AMSET without the carriers' screening of phonons (r2SCAN's bands fitted to HSE06's, with spin-orbit coupling) run on RbRh5S8 in C2/m, temperature: 600, bands: hse06, carriers: holes, doping: 19 finished: AMSET-calculated hole mobility μ_h at 600 K = 8 cm²/(V s), second-best-axis μ_p at 600 K computed with AMSET = 4 cm²/(V s), relative contribution of polar optical phonons to hole scattering in the pure crystal at 600 K = 94 %, 1/τ_POP (holes, pure crystal, 600 K) = 146.0 per ps, hole drift mobility μ computed using AMSET at a carrier density of 10¹⁹ cm⁻³ and 600 K = 8 cm²/(V s), electrical conductivity σ computed with AMSET for 10¹⁹ cm⁻³ hole doping at 600 K = 12 S/cm
r²SCAN run on ZnSi2As2Te2 in P-421m, (100) surface finished: surface energy = 0.51 J/m^2
r²SCAN run on Ta5Nb4Ni28 in C2/m finished: energy relative to competing phases = 9 meV per atom, density of states at the Fermi level = 0.42 per eV per atom
r²SCAN run on SnHfO4 in Cmmm finished: volumetric mass density = 8.09 g/cm3, energy relative to competing phases = 26 meV per atom, cohesive energy = 6.31 eV atom⁻¹